Simulation summary

harmonic transition-state theory on rev-vdW-DF2 gives the reaction Zn(Me-amd)* → Zn* + Me-amd* on Co(0001) (Me-amd: N,N'-dimethylacetamidinate) (remark: this method missed its lab check on barriers; the saddle has no imaginary mode on a rigid slab) a log10 of the forward rate constant in s⁻¹ (200 °C) of 11.5, a log10 of the forward rate constant in s⁻¹ (300 °C) of 11.5, a log10 of the forward rate constant in s⁻¹ (400 °C) of 11.5 and a log10 of the backward rate constant in s⁻¹ (300 °C, per site at unit coverages) of 7.3.